HISS+SOC gives a (1 0 0)-oriented surface of LaAgO [No. 129] (8.0 Å thin film) (remark: doubtful: the gap is so narrow that the bands may be crossed or inverted) a computed smallest direct gap of 0.096 eV.